Calculated properties

According to rev-vdW-DF2, SiH4 adsorbed on Ir(111) precovered with 3.1 acac per nm² (1.61 nm² cell, acac: acetylacetonate) (remark: a pose with a barely broken bond is lower; an adsorbed state may be short-lived; it may split as it lands; the layer has a lower arrangement that the search missed; the search may have missed a lower arrangement of the layer) has a r(Si–H) within the adsorbate of 1.49 Å.
According to rev-vdW-DF2, Si3H8 adsorbed on the Si-terminated C54-TiSi2(111) surface precovered with 8.8 Si atoms/nm² (slab cell with a surface area of 1.36 nm²) has a r(Si–H) within the adsorbate of 1.50 Å and a Si-Si bond length of the adsorbed species of 2.35 Å.